Calculated properties

Task: estimate the harmonic transition-state theory on rev-vdW-DF2 result for surface decomposition of Al(CH$_{3}$)$_{2}$Cl$_{2}$* to Al(CH$_{3}$)$_{2}$Cl* + Cl* on the Al termination of θ-CuAl$_{2}$(001) (remark: this method missed its lab check on barriers).
Answer: 200 °C forward rate constant, log10(k/s⁻¹) 10.8, 300 °C forward rate constant, log10(k/s⁻¹) 11.0, 400 °C forward rate constant, log10(k/s⁻¹) 11.2 and log10 of the site-normalized backward rate constant in s⁻¹ at unit coverages, 300 °C 10.7

Q: What does harmonic transition-state theory on r²SCAN+rVV10//rev-vdW-DF2 give for the decomposition of *Si$_{3}$H$_{8}$ to *SiH$_{3}$SiH$_{2}$ and *SiH$_{3}$ over ScSi(010) terminated by both Sc and Si (lattice constants c < a < b) (remark: the same calculation in rev-vdW-DF2 missed its lab check on barriers; it probably has a faster way to split)?
A: The 200 °C forward rate constant, log10(k/s⁻¹) is 11.7, the 300 °C forward rate constant, log10(k/s⁻¹) is 12.0, the 400 °C forward rate constant, log10(k/s⁻¹) is 12.3, the log10 of the site-normalized backward rate constant in s⁻¹ at unit coverages, 300 °C is 6.0 and the log10 of the reaction probability per gas-surface collision at 300 °C is 0.0.

Q: What does harmonic transition-state theory on r²SCAN+rVV10//rev-vdW-DF2 give for Ru(acac)3* + O* → Ru(CH$_{3}$C(O)CHC(CH$_{2}$)O)(acac)2* + OH* on Ru(10$\bar{1}$5) (acac: acetylacetonate) (remark: the same calculation in rev-vdW-DF2 missed its lab check on barriers)?
A: The log10(k$_{f}$/s⁻¹) at 200 °C, per site at unit coverages is 2.6, the log10(k$_{f}$/s⁻¹) at 300 °C, per site at unit coverages is 4.1, the log10(k$_{f}$/s⁻¹) at 400 °C, per site at unit coverages is 5.1 and the log10 of the site-normalized backward rate constant in s⁻¹ at unit coverages, 300 °C is -0.4.

Q: What does harmonic transition-state theory on optB88-vdW//rev-vdW-DF2 give for the reaction AlH(N(CH3)3)* → Al(N(CH3)3)* + H* on Al-terminated Al3Ta(110) (remark: the same calculation in rev-vdW-DF2 missed its lab check on barriers; the saddle has no imaginary mode on a rigid slab)?
A: The 200 °C forward rate constant, log10(k/s⁻¹) is 8.2, the 300 °C forward rate constant, log10(k/s⁻¹) is 9.0, the 400 °C forward rate constant, log10(k/s⁻¹) is 9.6 and the log10 of the site-normalized backward rate constant in s⁻¹ at unit coverages, 300 °C is 12.0.

Q: What does harmonic transition-state theory on rev-vdW-DF2 give for the reaction cyclo[CH(SiH)CHCHCHCH]* → cyclo[CH(Si)CHCHCHCH]* + H* on Si-terminated TiSi(210) (axes b < c < a) (remark: this method missed its lab check on barriers)?
A: The 200 °C forward rate constant, log10(k/s⁻¹) is 7.5, the 300 °C forward rate constant, log10(k/s⁻¹) is 8.5, the 400 °C forward rate constant, log10(k/s⁻¹) is 9.2 and the log10 of the site-normalized backward rate constant in s⁻¹ at unit coverages, 300 °C is 10.2.

Q: What does harmonic transition-state theory on optB88-vdW//rev-vdW-DF2 give for the reaction Al(N(CH3)2)3F* → Al(N(CH3)2)3* + F* on Al-terminated Al3Ti(110) (remark: the same calculation in rev-vdW-DF2 missed its lab check on barriers)?
A: The 200 °C forward rate constant, log10(k/s⁻¹) is 7.7, the 300 °C forward rate constant, log10(k/s⁻¹) is 8.8, the 400 °C forward rate constant, log10(k/s⁻¹) is 9.5 and the log10 of the site-normalized backward rate constant in s⁻¹ at unit coverages, 300 °C is 8.3.

Q: What does harmonic transition-state theory on optB88-vdW//rev-vdW-DF2 give for the elementary step Ir(cyclo[C(CHCH$_{3}$)CHCHCHCH])(COD)* → Ir(COD)* + cyclo[C(CHCH$_{3}$)CHCHCHCH]* over Ir(211) (cod: 1,5-cyclooctadiene) (remark: the same calculation in rev-vdW-DF2 missed its lab check on barriers; the barrier may be far too high, as the path may not begin at the reactant's lowest pose)?
A: The 200 °C forward rate constant, log10(k/s⁻¹) is 5.4, the 300 °C forward rate constant, log10(k/s⁻¹) is 6.7, the 400 °C forward rate constant, log10(k/s⁻¹) is 7.6 and the log10 of the site-normalized backward rate constant in s⁻¹ at unit coverages, 300 °C is -4.9.

Q: What does harmonic transition-state theory on optB88-vdW//rev-vdW-DF2 give for CF$_{3}$C(O)$_{2}$CHC(CF$_{3}$)O* → CHC(CF$_{3}$)O* + CF$_{3}$C(O)O* on Rh(111) (remark: the same calculation in rev-vdW-DF2 missed its lab check on barriers)?
A: The 200 °C forward rate constant, log10(k/s⁻¹) is 10.0, the 300 °C forward rate constant, log10(k/s⁻¹) is 10.6, the 400 °C forward rate constant, log10(k/s⁻¹) is 11.1 and the log10 of the site-normalized backward rate constant in s⁻¹ at unit coverages, 300 °C is 1.1.